Simulation summary

## amorphous phase of InGaZnO4 (3 K/ps quench), Zn atom (neighbours O at 1.96, 2.00, 2.06 and 2.22 Å; H at 1.74 Å; nearest metal In at 2.86 Å; 1.74 Å from the defect) at an O vacancy holding one H (charge -1; as H on metal; the missing O was bonded to 2 Ga and 1 Zn; nearest metals Zn at 1.4 Å, Ga at 1.4 Å, Ga at 2.0 Å, Zn at 3.4 Å and Zn at 3.7 Å)
HSE06 ΔSCF on r²SCAN geometries results
remark: not checked against measurements; a learned potential made the glass; it may ionize in a larger cell; metals trap two of the electrons, and in HSE06 such forms are almost never as stable as charge +1; without the cell's charged background, about 0.2 eV higher per unit of positive charge
core-level Zn 2p binding-energy shift (relative to its element's mean in the defect-free film): -0.49 eV